Computed values

Ca3La3Ni4 (Amm2); DFT-r2SCAN; unscreened intraband plasma energy: 2.09 eV; minimum unscreened plasma energy over polarizations: 1.89 eV; energy of the lowest plasmon mode: 10.60 eV; plasmonic FOM (−Re ε/Im ε) at 633 nm: 0.24; αs (opaque sample): 40 %; visible light transmission (VLT) through a 10 nm film: 25 %
Sc6PdAu5 (Cmmm); DFT-r2SCAN; average Bader charge of Sc: 1.65 e; average Bader charge of Pd: -1.44 e; average Bader charge of Au: -1.69 e
Ni2IrPdAl4 (R-3m); DFT-r2SCAN; density of states at the Fermi level with spin-orbit coupling: 0.33 per eV per atom
ScMn2Ni9 (P4/mmm); DFT-r2SCAN; Sc atomic magnetic moment μ(Sc): -0.15 Bohr magnetons; Mn atomic magnetic moment μ(Mn): 3.56 Bohr magnetons
Y2IrCu2 (C2/c); DFT-r2SCAN; mean imaginary part of the interband dielectric function from 800 to 2500 nm: 38
Y2RuGa2 (C2/m); DFT-r2SCAN; average QTAIM atomic volume of Y: 17.0 Å^3; average QTAIM atomic volume of Ru: 24.4 Å^3; average QTAIM atomic volume of Ga: 23.4 Å^3
Zr2PdGa (P4/mmm); DFT-r2SCAN; shortest Zr–Ga distance: 2.93 Å; shortest Zr–Pd distance: 2.93 Å
anatase-type SnO2; DFT-r2SCAN; conduction-band effective mass: 0.25 m0; vs observed: SnO2 (P42/mnm): electron mass 0.3 m_e (density-of-states)
ScHf4N4 (I4/m); DFT-r2SCAN; C16: 5.5 GPa
BaAg2SiTeSe3 (Cm); r2SCAN+rVV10; barycentre of the filled part of the Te 5s band referenced to the valence band edge Ev: -11.64 eV; Te 5p PDOS per atom integrated over occupied states: 4.7; barycentre of the filled part of the Te 5p band referenced to the valence band edge Ev: -3.09 eV; Se 4p PDOS per atom integrated over occupied states: 4.8; barycentre of the filled part of the Se 4p band referenced to the valence band edge Ev: -3.51 eV
La2OS2 (Pnma); DFT-r2SCAN; conduction-band effective mass: 0.78 m0
Na2InPuTe4 (P2/m); r2SCAN+rVV10; bare plasma frequency ωpl: 1.30 eV; √⟨v_F²⟩: 3.94 ×10⁵ m/s; ρ0 × λ: 122 ×10⁻¹⁶ Ω m²; minimum plasma frequency: 0.45 eV; ħω_p (max): 1.76 eV; ρλ product along the best axis: 64.2 ×10⁻¹⁶ Ω m²